- Ti2CN (space group I41/amd): DFT-r2SCAN energy of formation -1.53 eV/atom
- Ni2In-type Zr2Al: optB88-vdW//rev-vdW-DF2 energy of formation -0.37 eV/atom